Computed values

## wurtzite aluminum nitride, Y_Al-Ti_Al pair, charge -1, spin 1, about Cs symmetry, nucleus: N with 2 Al at 1.81 Å, 1 Y at 2.12 Å and 1 Ti at 2.18 Å, 2.18 Å from the atom with the most spin
r2SCAN on HSE06 geometries results
¹⁴N nuclear quadrupole coupling constant: -1.27 MHz
integrated spin magnetization in the atom's Voronoi volume: 0.058 electrons